First-principles data

With HSE06-D3(BJ)//r2SCAN+rVV10 with a ωB97M-V cluster correction, we obtain for the etch step (*O)SnF3 + HF(g) + H2O(g) → *OH + H2O(g) + SnF4(g) (HF breaking the last Sn-O back bond, with H2O as the proton's relay; once the site has reacted with 2 HF; Sn in place of the reacting Si atom; the site also has a dative bond to *OH) on hydroxylated α-cristobalite SiO2(101) (4.9 OH/nm², single silanols) (1.63 nm² cell) (remark: r2SCAN+rVV10 missed its lab check on barriers; a barrierless path may exist; a higher saddle may lie on the way; other bonds change too; the saddle covers only a later part of the step; the saddle covers only part of the step) an energy barrier for the back reaction from the adsorbed product complex of 0.51 eV.
With r2SCAN+rVV10, we obtain for the etch step (*Si)2(*SiBr)SiBr → (*Si)2SiBr2 + *Si (Br moving from its neighbour; once the site has reacted with 1 Br2) on clean Si(100) surface in the p(2×2) buckled-dimer reconstruction (1.18 nm² cell) (remark: this method missed its lab check on barriers; other bonds change too; the product isn't quite the equation's) a barrier height for the reverse reaction of 1.29 eV.